Cu2AgCo (space group P2, #3) by GGA-PBEsol => mean distance d_avg of the 12 nearest atoms from the Co site 2.603 Å
Al2CuCo (space group P2/m, #10) by GGA-PBEsol => mean distance d_avg of the 12 nearest atoms from the Co site 2.610 Å
Co2AgCu3 (space group Pm) by GGA-PBEsol => mean distance d_avg of the 12 nearest atoms from the Co site 2.559 Å